With r2SCAN, we obtain for fcc Cu Σ9 (221)[1-10] symmetrical tilt grain boundary with Mo impurity (one solute atom per 0.77 nm²) (remark: this method missed its lab check) an E_seg at the most favorable segregation site, relative to a substitutional site in bulk Cu (negative if bound) of -0.20 eV.
Calculations on Ni at the coincidence interface of Cu(111) with Si-terminated 3C-SiC(111) (substituting for Cu 1.0 Å from the interface plane, one solute atom per 0.72 nm², matched at 13:9 surface cells, rotated by 13.9°, SiC strained by -1.4% and -1.4%) with r2SCAN (remark: not checked against measurements; an idealized interface, with no sites tried inside the SiC) yield a ΔE_seg (bulk Cu substitutional reference, negative = exothermic segregation) of -0.17 eV.
With r2SCAN, we obtain for Al at the coincidence interface of Cu(111) with N-terminated WC-type TaN(0001) (one solute atom per 0.66 nm², matched at 4:3 surface cells, rotated by 30°, TaN strained by -0.6% and -0.6%) (remark: not checked against measurements; an idealized interface, with no sites tried inside the TaN) an E_seg at the most favorable segregation site, relative to a substitutional site in bulk Cu (negative if bound) of -0.68 eV.
With r2SCAN, we obtain for Ta segregant at the Ti-terminated Cu(111)/TiN(111) coincidence interface (substituting on the most open Cu site, one solute atom per 0.66 nm², matched at 4:3 surface cells, rotated by 30°, TiN strained by -2.4% and -2.4%) (remark: not checked against measurements; an idealized interface, with no sites tried inside the TiN) a ΔE_seg (bulk Cu substitutional reference, negative = exothermic segregation) of -0.51 eV.
With r2SCAN, we obtain for sulfur segregated at the Cu(111)∥Ru(0001) coincidence interface (substituting for Cu 0.7 Å from the interface plane, one solute atom per 0.72 nm², matched at 13:12 surface cells, rotated by 16.1°, Ru strained by -2.7% and -2.7%) (remark: not checked against measurements; an idealized interface, with no sites tried inside the Ru) a ΔE_seg (bulk Cu substitutional reference, negative = exothermic segregation) of -0.60 eV.
Calculations on V at the Cu(111)/β-Si3N4(0001) coincidence interface (one solute atom per 0.50 nm², matched at 9:1 surface cells, rotated by 0°, Si3N4 strained by -0.3% and -0.3%) with RPBE (remark: not checked against measurements; an idealized interface, with no sites tried inside the Si3N4) yield an E_seg at the most favorable segregation site, relative to a substitutional site in bulk Cu (negative if bound) of -0.77 eV.